Compound; Space group; Case; Functional; Result
Li2AgSb; F-43m; element: Sb; r²SCAN, harmonic; "r2SCAN frequency of the lowest optical mode at Γ (negative values denote imaginary frequencies) 107 cm⁻¹; ω_max(Γ) (r2SCAN, no LO-TO splitting) 304 cm⁻¹; lowest phonon frequency at cell-doubling wave vectors from r2SCAN (negative values denote imaginary modes) -18 cm⁻¹; r2SCAN most negative phonon frequency (0 if no imaginary modes) -18 cm⁻¹; r²SCAN maximum phonon frequency ω_max 360 cm⁻¹"
Pt3GeSi5; Imm2; -; DFT (PBE); "theoretical density 8.79 g/cm^3; energy above the convex hull of competing phases 42 meV atom⁻¹; cohesive energy (E_coh) 5.20 eV per atom; density of states at the Fermi energy 0.33 per eV per atom"
NaNbTe2; R3m; -; DFT (r2SCAN); ΔEf -0.76 eV per atom
KNb3S6; P6322; -; DFT (r2SCAN); "theoretical density 3.50 g/cm^3; energy above the convex hull of competing phases -19 meV atom⁻¹; cohesive energy (E_coh) 5.19 eV per atom; density of states at the Fermi energy 0.53 per eV per atom"